DFT results

| Crystal | Symmetry | Case | Method | Work function [eV] |
|---|---|---|---|---|
| orthorhombic WTiO₄(100) slab | Imm2, orthorhombic | 4.0-Å-thick slab | r2SCAN | 3.72 |
| half-Heusler TiNiSi(110) slab | - | 5.9-Å-thick slab | PBE | 4.16 |